First-principles data

r²SCAN gives calcium lead fluoride (CaPbF6) [Fm-3m] a lowest Γ-point phonon frequency excluding acoustic modes (imaginary reported as negative) of -30.19 cm-1, a one-third of the trace of the high-frequency dielectric tensor of 1.973, a n_∞ (orientational average) of 1.405 and an extraordinary minus ordinary refractive index of 0.000.
SCAN predicts that ordered ScMg0.5Zn0.5 [P4/mmm] (on the lattice of Sc2AgZn) has a theoretical E_g of 0.0 eV.
r²SCAN gives CuIn4AlTe8 [P-42m] (remark: without LO-TO splitting) a highest phonon wavenumber at q = 0 (without LO–TO splitting) of 311 cm-1.
HSE predicts that ordered Ge0.1Sn0.9 [R3m] has a formation enthalpy of 0.0 eV per atom.